r2SCAN+U predicts that beta-Mn2V2O7 (space group C2/m) has a magnetic moment of 0.91 Bohr magnetons per atom.